Relaxed structures from a DFT study of the aqueous cleavage of the Si-C bond of SiF3-CH2Cl (a cluster model of a low-k film, as made or after a plasma) by HF2⁻; 3 further explicit waters

They can include metastable forms and fragments. Learned potentials proposed many of the starting structures.

The reactants' complex (1 C, 1 Cl, 5 F, 9 H, 3 O and 1 Si atoms, charge -1, singlet), relaxed in B3LYP-D4 in a continuum of water:
20
pbc="F F F"
F 0.157 -2.893 -0.05
Si 1.225 -1.943 0.645
F 2.555 -2.807 0.781
F 0.725 -1.674 2.13
C 1.517 -0.391 -0.302
Cl 2.842 0.56 0.484
F -1.414 -0.629 -2.053
F -0.565 1.413 -2.629
O -0.075 2.995 -0.449
O -0.754 1.446 1.804
O -2.025 -0.588 0.508
H 0.619 0.238 -0.321
H 1.82 -0.608 -1.336
H -0.974 0.415 -2.352
H -0.292 2.447 0.337
H -0.244 2.41 -1.218
H 0.031 1.115 2.264
H -1.169 0.648 1.395
H -1.808 -0.66 -0.457
H -2.171 -1.493 0.818

The products' complex (1 C, 1 Cl, 5 F, 9 H, 3 O and 1 Si atoms, charge -1, singlet), relaxed in B3LYP-D4 in a continuum of water:
20
pbc="F F F"
F -3.113 1.762 -0.089
Si -1.457 1.601 -0.302
F -1.454 0.105 0.545
F -1.345 3.059 -1.145
C 1.533 -0.903 2.007
Cl 2.177 0.783 2.187
F -1.081 2.389 1.14
F -1.609 0.757 -1.752
O -0.68 -2.274 -0.488
O 0.429 1.397 -0.533
O 1.285 -0.791 -1.645
H 1.699 -1.422 2.957
H 2.081 -1.383 1.19
H 0.467 -0.823 1.773
H -1.358 -2.614 -1.092
H -1.066 -1.455 -0.106
H 0.754 0.557 -1.005
H 0.939 1.464 0.297
H 1.196 -0.772 -2.61
H 0.604 -1.439 -1.329

An intermediate (1 C, 1 Cl, 5 F, 9 H, 3 O and 1 Si atoms, charge -1, singlet), relaxed in B3LYP-D4 in a continuum of water:
20
pbc="F F F"
F -1.172 0.306 -0.138
Si -0.775 -1.269 0.469
F 0.918 -1.018 -0.024
F -0.325 -2.762 1.182
C -1.14 -2.187 -1.202
Cl -1.031 -1.2 -2.749
F -0.348 -0.487 1.969
F -2.375 -1.44 1.047
O 0.087 2.213 -1.47
O 1.994 1.261 -0.065
O 1.172 1.67 2.313
H -2.15 -2.616 -1.221
H -0.424 -3.005 -1.359
H 0.54 0.91 2.271
H 0.622 2.462 2.419
H 1.74 1.555 0.893
H 1.336 1.749 -0.689
H 1.659 0.304 -0.092
H -0.494 1.49 -1.129
H 0.166 2.061 -2.425

An intermediate (1 C, 1 Cl, 5 F, 9 H, 3 O and 1 Si atoms, charge -1, singlet), relaxed in B3LYP-D4 in a continuum of water:
20
pbc="F F F"
F -1.445 2.718 -1.181
Si -0.64 2.111 0.165
F -1.01 3.477 0.994
F 0.769 2.095 -0.689
C -1.675 0.542 0.354
Cl -2.692 0.009 -1.055
F 0.25 -2.599 1.254
F 0.262 1.593 1.556
O 2.022 -0.433 -1.322
O -0.119 -2.196 -1.494
O 1.733 -0.71 1.354
H -1.03 -0.311 0.593
H -2.367 0.673 1.199
H 1.221 0.102 1.559
H 1.66 0.468 -1.372
H 1.251 -1.025 -1.501
H -0.945 -1.695 -1.599
H -0.098 -2.437 -0.545
H 0.879 -1.78 1.339
H 1.971 -0.603 0.391

An intermediate (1 C, 1 Cl, 5 F, 9 H, 3 O and 1 Si atoms, charge -1, singlet), relaxed in B3LYP-D4 in a continuum of water:
20
pbc="F F F"
F -1.471 0.436 -0.148
Si -0.4 0.389 1.187
F -1.095 1.831 1.751
F -1.453 -0.594 2.067
C 0.885 0.347 2.641
Cl 2.483 1.236 2.426
F 0.363 -0.982 0.442
F 1.212 0.814 -2.458
O 0.515 -1.431 -2.174
O -2.147 -1.097 -2.291
O 0.725 1.523 0.045
H 1.181 -0.685 2.864
H 0.452 0.788 3.548
H 0.906 -0.216 -2.392
H -2.68 -1.864 -2.031
H 0.53 -1.446 -1.186
H -2.037 -0.57 -1.469
H -0.461 -1.436 -2.376
H 0.895 1.249 -0.896
H 1.596 1.707 0.448
